Computed values

compound & symmetry & experimental value & functional & result \\
\hline
Na2O & Pnma & Na2O (Fm-3m): density = 2.36 g/cm³ & r2SCAN & crystallographic density D$_x$ 2.676 g/cc; mean nearest-neighbour (NN) spacing 2.333 Å; length of lattice vector a 6.014 Å; b lattice parameter 3.656 Å; c-axis length 6.996 Å; d$_{avg}$ (Na site to first-shell neighbours) 2.374 Å \\
Cd$_2$Pb$_4$I$_{11}$Br & Pm, monoclinic & - & rVV10 & crystallographic density D$_x$ 5.846 g/cc; mean nearest-neighbour (NN) spacing 3.171 Å; length of lattice vector a 7.712 Å; b lattice parameter 4.478 Å; c-axis length 20.94 Å; conventional unit cell angle β 96.69 ° \\